DFT results

MACE-MPA-0+D3(BJ) (machine-learned potential) predicts that Mg2Zn3STe4 (R3m) has a ΔEf of -0.66 eV/atom.
DFT-LDA predicts that Nb4AuZnC2 (P-6m2) (remark: doubtful: it includes the strain energy of another functional's geometry) has a ΔEf of -0.43 eV/atom.